CsRbK₂Au₂Sb₂ in Pm, No. 6
functional: DFT-PBEsol
computed Eg^dir: 1.050 eV

Ba₂AgO₂Cl in R3̄m, No. 166
functional: DFT-r2SCAN
computed Eg^dir: 3.045 eV

GeO in P2₁3, No. 198
functional: DFT-r2SCAN
computed Eg^dir: 3.109 eV

Ca₃Al₂Te₆ in R3, No. 146
functional: DFT-HSE06
computed Eg^dir: 1.504 eV

CsYSeTe in R3m
functional: r²SCAN+D3(BJ)-ATM+SOC
computed Eg^dir: 2.207 eV

Be₂Zn₃Se₃Te₂ in R3m, No. 160
functional: DFT-HSE06
computed Eg^dir: 1.777 eV

Ag₂InGaSe₂Te₂ in C2, No. 5, +3% biaxial strain in the (001) plane
functional: DD-PBE0
computed Eg^dir: 0.717 eV

CdHg3STe3 in R3m
functional: DFT-HSE06
computed Eg^dir: 0.301 eV
directional harmonic mean hole mass ⟨1/mh*⟩⁻¹: 0.137 m0